DFT results

crystal & space group & case & theory & remark & result \\
\hline
ordered Sn0.125Si0.875C & #6 & biaxial ε_∥ = +1.5%, (001) plane & GGA-PBE & - & first-shell Sn bond distance (max.) 2.145 angstrom; (001) out-of-plane strain -0.329 % \\
ordered SnS0.5Se0.5 & #25 & biaxial ε_∥ = +2%, (001) plane & GGA-PBE & - & first-shell Sn bond distance (max.) 3.240 angstrom; (001) out-of-plane strain -1.581 % \\
ordered Sn0.5Si0.5O2 & #31 & biaxial ε_∥ = -0.75%, (100) plane & GGA-PBEsol & - & first-shell Sn bond distance (max.) 2.066 angstrom; (100) out-of-plane strain 0.530 % \\
SnSi2Ge3 & #44 & +1% uniaxial strain parallel to [001] & r²SCAN & - & first-shell Sn bond distance (max.) 2.649 angstrom; average lateral strain -0.265 % \\
Sn3GeO8 & Immm & - & GGA-PBE & - & first-shell Sn bond distance (max.) 2.110 angstrom \\
SnRuSr2O6 & #12 & +1% uniaxial strain parallel to [001] & GGA-PBE & - & first-shell Sn bond distance (max.) 2.102 angstrom; average lateral strain -0.326 % \\
SnS & #62 & biaxial ε_∥ = -1.6%, (010) plane & GGA-PBEsol & - & first-shell Sn bond distance (max.) 2.683 angstrom; (010) out-of-plane strain 1.050 % \\
ordered Sn1.5Ge1.5N4 & #6 & biaxial ε_∥ = +1%, (001) plane & GGA-PBEsol & - & first-shell Sn bond distance (max.) 2.081 angstrom; (001) out-of-plane strain -0.777 % \\
SnInAg5Sb & #25 & biaxial ε_∥ = -3%, (001) plane & GGA-PBEsol & doubtful & first-shell Sn bond distance (max.) 3.291 angstrom \\
Sn2Cu2AgNi3 & #65 & - & GGA-PBE & - & first-shell Sn bond distance (max.) 2.926 angstrom \\
β-SnSe & #63 & biaxial ε_∥ = +1.6%, (010) plane & rev-vdW-DF2 & - & first-shell Sn bond distance (max.) 3.070 angstrom; (010) out-of-plane strain -0.354 % \\
SnMg4GeSi2N8 & #1 & +0.75% uniaxial strain parallel to [100] & GGA-PBE & - & first-shell Sn bond distance (max.) 2.085 angstrom; average lateral strain -0.166 % \\
ordered SnS0.6Se1.4 & #8 & biaxial ε_∥ = +1.6%, (010) plane & PBE+D3(BJ) & - & first-shell Sn bond distance (max.) 2.751 angstrom; (010) out-of-plane strain -0.591 % \\
Sn2OH2 & C2/m & +0.75% biaxial strain in the (010) plane & rev-vdW-DF2 & - & first-shell Sn bond distance (max.) 2.190 angstrom; (010) out-of-plane strain -0.051 % \\